{"compound": "ordered SrAs1.5P1.5", "space_group": "Cm", "method": "r2SCAN", "cell volume per atom [Å3/atom]": 24}
{"compound": "HfZr2Ti5N4", "space_group": "Pmm2", "system": "P substituting for N (next to 1 Hf and 5 Ti), 1 in 12", "method": "MACE-MPA-0 (machine-learned potential)", "ΔE_sub [eV]": 2.2}